At the HSE06 hybrid DFT level, a Zr3TiN4(100) slab (I4/mmm, #139) (t_film = 4.5 Å) (remark: doubtful: it includes the strain energy of another functional's geometry) shows a specific surface energy of 1.5 J/m2.
According to PET-OMat-S (machine-learned potential), a CaPtCuGa2(100) slab (P4/nmm, #129) (t_film = 6.4 Å) has a specific surface energy of 0.9 J/m2.
According to rMS-RPBEl, a Zr2BiO2(101) slab (I4/mmm, #139) (t_film = 7.1 Å) (remark: doubtful: it includes the strain energy of another functional's geometry) has a specific surface energy of 0.9 J/m2.
At the HSE12s level, a ScTiIr(010) slab (Pnma, #62) (t_film = 8.6 Å) (remark: doubtful: it includes the strain energy of another functional's geometry) shows a specific surface energy of 2.0 J/m2.
At the HSE06 hybrid DFT level, a MgCdZn2Te4(11-20) slab (P3m1, #156) (t_film = 4.4 Å) shows a specific surface energy of 0.2 J/m2.
According to r2SCAN meta-GGA, a La2Ni2Ag(101) slab (P4/mbm, #127) (t_film = 11.8 Å) has a specific surface energy of 1.1 J/m2.
At the r2SCAN+D4 level, a Cs2Cd2OSe2(010) slab (C2/m, #12) (t_film = 8.7 Å) shows a specific surface energy of 0.5 J/m2.
According to HSE06 hybrid DFT, a MAX-phase Mo2GaC(10-10) slab (t_film = 5.3 Å) (remark: doubtful: it includes the strain energy of another functional's geometry) has a specific surface energy of 2.6 J/m2.
According to BLYP, a La3Pd2CuAl3(10-10) slab (P-62m, #189) (t_film = 6.3 Å) (remark: doubtful: it includes the strain energy of another functional's geometry) has a specific surface energy of 0.9 J/m2.
At the HSE06 hybrid DFT level, a BaSrZn2Sn2(11-20) slab (P-3m1, #164) (t_film = 6.9 Å) (remark: doubtful: it includes the strain energy of another functional's geometry) shows a specific surface energy of 0.8 J/m2.
According to EAM (force field), a NiAl2(100) slab (C2/m, #12) (t_film = 12.8 Å) has a specific surface energy of 1.3 J/m2.
According to DFT (PBEsol), the (100) surface of InAl4Sb5 (I-4) (9.8 Å film) has a specific surface energy of 0.8 J/m2.
According to SG4, a ZrNi2Al5(100) slab (I4/mmm, #139) (t_film = 4.0 Å) (remark: doubtful: it includes the strain energy of another functional's geometry) has a specific surface energy of 2.1 J/m2.
According to r2SCAN meta-GGA, a CaPdNiP2(100) slab (I-4m2, #119) (t_film = 8.0 Å) has a specific surface energy of 1.1 J/m2.
At the EAM (force field) level, a Ta3W3Mo2(010) slab (Immm, #71) (t_film = 11.3 Å) shows a specific surface energy of 2.2 J/m2.
According to optB88-vdW, a SrMn2F6(10-11) slab (P-31m, #162) (t_film = 10.5 Å) (remark: doubtful: it includes the strain energy of another functional's geometry) has a specific surface energy of 0.7 J/m2.
According to r2SCAN meta-GGA, a La6AgGa(100) slab (I4/mmm, #139) (t_film = 8.0 Å) has a specific surface energy of 0.7 J/m2.
At the HSE06 hybrid DFT level, the (010) surface of AuSb (Pnma) (7.6 Å film) (remark: doubtful: it includes the strain energy of another functional's geometry) shows a specific surface energy of 0.5 J/m2.
At the HSE06 hybrid DFT level, a Rb2SrSnTe4(100) slab (I-42m, #121) (t_film = 13.0 Å) shows a specific surface energy of 0.2 J/m2.
According to r2SCAN meta-GGA, a La2Sc(10-10) slab (R32, #155) (t_film = 7.1 Å) has a specific surface energy of 0.9 J/m2.
At the r2SCAN meta-GGA level, an Al3PAs2(10-10) slab (P63mc, #186) (t_film = 6.9 Å) shows a specific surface energy of 0.8 J/m2.
According to DFT-LDA, a Sr2PtSn6(10-10) slab (P-3m1, #164) (t_film = 11.6 Å) (remark: doubtful: it includes the strain energy of another functional's geometry) has a specific surface energy of 0.6 J/m2.
At the HSE06 hybrid DFT level, a ZnMoF6(11-20) slab (R-3, #148) (t_film = 10.4 Å) (remark: doubtful: it includes the strain energy of another functional's geometry) shows a specific surface energy of 0.5 J/m2.
At the DFT (PBEsol) level, a TiCo2NiSi2(100) slab (Pmn21, #31) (t_film = 3.6 Å) shows a specific surface energy of 2.3 J/m2.